compound  space group  system  theory  remark  result  measured
Sn3Ge5Se2Te6  Cm  neutral vacancy on the tin sublattice (VSn) (site 3 of 3), supercell of 48 atoms  r²SCAN  -  mean outward shift of the defect site's first shell of neighbours 0.086 Å; largest shift of a host atom 0.393 Å  -
Sc3SnN2  P63/mmc  O substituting for N, 1 in 12  r²SCAN  -  density of states within about 0.4 eV of the Fermi level 0.259 states/eV per atom  -
Y3Si2  P4/mbm  La substituting for Y (4-fold site), 1 in 18  DFT-LDA  doubtful: it includes the strain energy of another functional's geometry  substitution energy 0.75 eV  -
Ac2NOCl  P3m1  neutral Ac vacancy (next to 1 N and 3 O), 30-atom cell  GGA-PBEsol  doubtful: the moment doesn't fit the electron count, so bands are partly filled on this k-mesh  net spin moment of the cell 0.875 μB; largest spin moment on one atom 0.227 μB  -
Ba2H3I  P-3m1  neutral interstitial fluorine (F(i)), supercell of 24 atoms  DFT-LDA  -  net spin moment of the cell 0.990 μB; largest spin moment on one atom 0.366 μB  -
CsCuF3  P4/mbm  -  DFT-LDA  doubtful: it includes the strain energy of another functional's geometry  formation energy -2.34 eV per atom  -
Ti2O3  Immm  P substituting for O (site 1 of 2), 1 in 27  r2SCAN+D3(BJ)  -  density of states within about 0.4 eV of the Fermi level 0.516 states/eV per atom  -
CdTe  Pbca  (110) facet, 9.0 Å thin film  r2SCAN+rVV10  -  electron affinity 4.04 eV  CdTe (F-43m): electron affinity = 4.5 eV (300 K)
TiNb2Mo3  Amm2  (010) facet, 4.6 Å thin film  HSE  -  density of states within about 0.2 eV of the Fermi level 0.951 states/eV per atom  -
SrFeRhAs2  I-4m2  -  r²SCAN  -  formation energy -0.65 eV per atom  -
K2NaGaAs2  -  (010) thin film, film thickness ~7 Å  HSE  -  ionization energy 2.40 eV  -
Fe3Co3PdNi9  Pm  -  r2SCAN+rVV10  -  density of states within about 0.4 eV of the Fermi level 0.779 states/eV per atom; spin polarisation near the Fermi level -66.35 %; largest spin moment on one atom 3.134 μB  -
CrMnRuSb  F-43m  (110) facet, 4.3 Å thin film  r²SCAN  doubtful: it includes the strain energy of another functional's geometry  surface energy 0.85 J/m²  -
Y5Ge6  Cmmm  silicon at the germanium position (SiGe) (9-fold site), 1/18 substitution  GGA-PBEsol  -  substitution energy 0.14 eV  -
Fr2Li2ZnHgSe4  C222  -  TASK  -  hole mass (harmonic mean over directions) 0.612 m_e  -
Cu3Al4  R3m  -  r²SCAN  -  lattice constant a 2.739 Å; lattice constant c 44.64 Å; density 5.130 g/cm³; mean distance to the nearest neighbour 2.591 Å; shortest distance between two atoms 2.545 Å  -